Simulation summary

formula & system & method & remark & NQCC C_Q for ¹⁷O [MHz] \\
\hline
am-InGaZnO$_{4}$ & O atom (bonded to 1 In, 1 Ga and 2 Zn; to 1 In and 3 Zn without the defect; 3.86 Å from the defect) at an O vacancy (charge +2; the missing O was bonded to 2 In, 1 Ga and 1 Zn; nearest metals Ga at 2.1 Å, In at 2.4 Å, Zn at 2.6 Å, In at 2.8 Å and Zn at 3.2 Å) & LAK on r²SCAN geometries & such values missed their lab check; a learned potential made the glass; includes a lasting rearrangement of the glass & 1.67 \\